Computed values

Within r2SCAN+rVV10, Pd4Cu5Al (space group R-3m) (remark: 59% if the elements aren't told apart) is found to have a Wulff area ratio A_{hkl}/A_total for the dominant form of 31 %. Within DFT-r2SCAN, Sc2ZrN3 (space group Immm) (remark: 100% if the elements aren't told apart) is found to have a Wulff area ratio A_{hkl}/A_total for the dominant form of 66.8 %. Fe5Ni7 (space group C2/m) was studied in r2SCAN+rVV10 (remark: 51% if the elements aren't told apart), where its Wulff area ratio A_{hkl}/A_total for the dominant form equals 27 %. Sc4SnTe3 (space group I4/mmm) was studied in r2SCAN+rVV10 (remark: 85% if the elements aren't told apart), where its Wulff area ratio A_{hkl}/A_total for the dominant form equals 56 %. Ag3Au2 (space group C2/m) was studied in r2SCAN+rVV10 (remark: 59% if the elements aren't told apart), where its Wulff area ratio A_{hkl}/A_total for the dominant form equals 31 %. Within r2SCAN+rVV10, Zn3TeSe2 (space group Cc) is found to have a Wulff area ratio A_{hkl}/A_total for the dominant form of 32 % and a sphericity of the equilibrium crystal shape of 0.90. FeRh5Ga4 (space group R-3m) was studied in DFT-r2SCAN (remark: 87% if the elements aren't told apart), where its Wulff area ratio A_{hkl}/A_total for the dominant form equals 45 %. Nd2FeCo17Si8 (space group Fmmm) was studied in DFT-r2SCAN (remark: 49% if the elements aren't told apart), where its Wulff area ratio A_{hkl}/A_total for the dominant form equals 25 %. ZrMnFe (space group Cmcm) was studied in DFT-r2SCAN (remark: 36% if the elements aren't told apart), where its Wulff area ratio A_{hkl}/A_total for the dominant form equals 27 %. Hg2ZnTe3 (space group Cc) was studied in r2SCAN+rVV10, where its Wulff area ratio A_{hkl}/A_total for the dominant form equals 33 % and its sphericity of the equilibrium crystal shape equals 0.905. Zr3TaSi2 (space group Fmm2) was studied in r2SCAN+rVV10 (remark: 58% if the elements aren't told apart), where its Wulff area ratio A_{hkl}/A_total for the dominant form equals 29 %. Within DFT-r2SCAN, Hf6ON (space group R-3) (remark: 57% if the elements aren't told apart) is found to have a Wulff area ratio A_{hkl}/A_total for the dominant form of 30 %.